First-principles data

We ran hybrid DFT (HSE06) on MgHgSe2 (I-42d) and found that its complexity factor of the electrons in HSE06 is 0.9, its electron mass in HSE06, in the lightest direction is 0.15 mₑ, its electron mass in HSE06, in the heaviest direction is 0.16 mₑ, its least vertical distance from the electrons' band to the next, near its edge, in HSE06 is 2.12 eV, its assured complexity factor of the electrons in HSE06 is 0.9 and its assured density-of-states mass of the electrons in HSE06 is 0.15 mₑ.
When ordered Ge0.125Si0.875 (P-43m, #215) is calculated with hybrid DFT (HSE06), the complexity factor of the electrons in HSE06 is 0.8, the electron mass in HSE06, in the lightest direction is 0.43 mₑ, the electron mass in HSE06, in the heaviest direction is 0.43 mₑ, the least vertical distance from the electrons' band to the next, near its edge, in HSE06 is 0.28 eV, the assured complexity factor of the electrons in HSE06 is 0.8 and the assured density-of-states mass of the electrons in HSE06 is 0.36 mₑ.
When InAl2P3 (Imm2, #44) is calculated with hybrid DFT (HSE06), the complexity factor of the electrons in HSE06 is 1.8, the electron mass in HSE06, in the lightest direction is 0.27 mₑ, the electron mass in HSE06, in the heaviest direction is 0.54 mₑ, the least vertical distance from the electrons' band to the next, near its edge, in HSE06 is 0.66 eV, the assured complexity factor of the electrons in HSE06 is 1.2 and the assured density-of-states mass of the electrons in HSE06 is 0.40 mₑ.
We ran hybrid DFT (HSE06) on beta-gallium oxyhydroxide (Pmn21, #31) and found that its complexity factor of the electrons in HSE06 is 1, its electron mass in HSE06, in the lightest direction is 0.30 mₑ, its electron mass in HSE06, in the heaviest direction is 0.35 mₑ, its assured complexity factor of the electrons in HSE06 is 1, its assured density-of-states mass of the electrons in HSE06 is 0.32 mₑ and its least vertical distance from the electrons' band to the next, near its edge, in HSE06, up to 5 eV is 4.49 eV.